Simulation summary

excess nitrogen atom in a-Ta$_{4}$N$_{5}$, ensemble average over cells, no zero-point contribution by PBEsol on rescaled r2SCAN geometries (remark: not checked against measurements; the glass itself settled at a site, which makes this unsure; a most stable site has a host atom moved to another place, and a lower one may have been missed; a learned potential made the glass) => solution energy at the most stable site (per atom, from N2 gas) -1.88 eV
SrSnO$_{3}$ adopting a defect-pyrochlore lattice, stress-free, space group Fd-3m by r2SCAN+rVV10 (remark: not checked against measurements; the defect-pyrochlore cell's phonons weren't tested) => shortest lattice constant 10.586 Å, middle lattice constant 10.586 Å, longest lattice constant 10.586 Å, volume per formula unit 74.15 Å³, largest displacement from an ideal site 0.20 Å
a (001) superlattice of perovskite SrTiO3 and BaZrO3, 2 and 2 cation planes in turn, stress-free, space group Pc, pseudocubic axes a ≤ b by DFT-LDA (remark: the same calculation in PBEsol on the r2SCAN+rVV10 structure missed its lab check) => optical permittivity along a 5.13, optical permittivity along b 5.13, optical permittivity along c 5.38
the gas-phase ligand exchange Ti(CH3)Cl3 + Si2H6 → TiH(CH3)Cl2 + SiH3SiH2Cl by ωB97M-V//ωB97X-D3(BJ) (remark: not checked against measurements) => reaction enthalpy at 298 K 97.0 kJ/mol, Gibbs energy of reaction at 100 °C and 1 bar 84.9 kJ/mol, Gibbs energy of reaction at 200 °C and 1 bar 81.9 kJ/mol, Gibbs energy of reaction at 300 °C and 1 bar 78.9 kJ/mol, Gibbs energy of reaction at 400 °C and 1 bar 75.9 kJ/mol
CHCHCHC* dissociation into CHCHC* and CH* on Ir(111) by RPBE//rev-vdW-DF2 => activation barrier from the adsorbed reactant 0.93 eV
GeH$_{4}$ on Si(100)-(2×1) with each dimer atom capped by a single H, molecular adsorption, coverage 0.85 nm⁻² by r2SCAN+rVV10 => net Bader charge on the adsorbate 0.00 e, vacuum level shift on adsorption -0.02 eV
Co (0001), bare, bis(cyclopentadienyl)cobalt adsorbed on a full inhibitor layer of acetylacetone (enol) (bound by Hacac → C5H7O2* + ½ H2; 2.7 per nm²), 1.47 nm² surface unit cell, gas-phase pressure of 10 Pa by transition-state theory on optB88-vdW//r2SCAN+rVV10 (remark: not checked against measurements; with estimated vibrations) => log10 of the equilibrium fractional coverage by the intact molecule, ignoring reactions (250 °C) -6.0
Mo(110) with half a monolayer of O adsorbed at three-fold hollows in a (2×1) pattern by r2SCAN on r2SCAN+rVV10 geometries => work function 5.09 eV
gaseous RuBr, name: ruthenium monobromide by r2SCAN-D4//ωB97X-D3(BJ) (remark: not checked against measurements; includes a large, rough spin-orbit shift) => vertical ionization energy 8.04 eV, adiabatic ionization energy 7.95 eV, adiabatic electron affinity 1.53 eV
lone molybdenum adatom on suspended monolayer 1H-WSe$_{2}$ with one W and three of its coordinating Se atoms missing, cut from the upper surface, adatom binding site reached from the lower side by r2SCAN+rVV10 => Bader charge of Mo 0.72 e, Hirshfeld moment of Mo 0.00 μB, net spin moment 0 μB, shortest Mo-Se distance 2.50 Å, shortest Mo-W distance 2.57 Å
nitrogen incorporated in place of oxygen in an amorphous oxide of In, Ga and Zn in the atomic ratio 3:2:1, O site, original bond lengths Ga–O 1.89 Å, Zn–O 1.94 Å, In–O 2.18 and 2.49 Å by DD-PBE0 (remark: a learned potential made the glass; not checked against measurements, and a related check on crystals missed; a single hole may be bound too weakly; one site in one model) => effective correlation energy U 0.05 eV
amorphous SiO$_{2}$ surface bearing 4.1 OH groups per nm², reaction Mo(cht)(CO)3 → Mo(cht)(CO)2* + CO (Mo(cht)(CO)3 = tricarbonyl(cycloheptatriene)molybdenum) at a full inhibitor layer of acetic acid (bound by AcOH + OH* → C2H3O2* + H2O; 3.4 per nm²), 1.45 nm² surface unit cell, gas-phase pressure of 10 Pa by transition-state theory on optB88-vdW//r2SCAN+rVV10 (remark: not checked against measurements; a spectator ligand has slipped on or left its metal; a structure isn't fully relaxed; from a constrained structure, not a true saddle; one patch of a glass that a learned potential made; the separated products may be too high; the slab has a lower form; with estimated vibrations) => log10 of the net rate per site in s⁻¹, ignoring competing reactions (150 °C) -17.2, log10 of the net rate per site in s⁻¹, ignoring competing reactions (250 °C) -14.1, log10 of the net rate per site in s⁻¹, ignoring competing reactions (350 °C) -12.0